Computed values

1. chlorinated monoclinic HfO2(-111), with 9.2 Cl per nm², reaction Hf* + Cl* + HCOOH(g) → Hf(HCOO)* + HCl(g) at a top Hf atom (originally bonded to 4 O and 3 Cl), 1.31 nm² cell: ωB97M-V//r2SCAN+rVV10 (remark: not checked against measurements; a state may be metastable; includes the strain of a crowded layer; may include a rearrangement of the surface) reaction energy of ligand uptake -0.73 eV
2. fluorinated α-Al$_2$O$_3$(0001), θ(F) = 15.3 nm⁻², reaction Al* + CH3CN(g) → Al(CH3CN)* at a top Al atom (originally bonded to 3 O and 3 F), 1.37 nm² surface cell: ωB97M-V//r2SCAN+rVV10 (remark: not checked against measurements; a state may be metastable) reaction energy of ligand uptake 1.08 eV
3. HfF$_4$(100) surface, reaction Hf(C2H5)* + F* + C2H6(g) → Hf(C2H5)2* + HF(g) at a top Hf atom (originally bonded to 6 F), 1.52 nm² surface cell: RPBE//r2SCAN+rVV10 (remark: not checked against measurements) reaction energy of ligand uptake 2.92 eV
4. five-coordinate site of α-AlF$_3$(01-12), reaction Al* + F* + NH3(g) → Al(NH2)* + HF(g) at a top Al atom (originally bonded to 5 F), 1.92 nm² surface cell: HSE06-D3(BJ)//r2SCAN+rVV10 (remark: not checked against measurements) reaction energy of ligand uptake 0.38 eV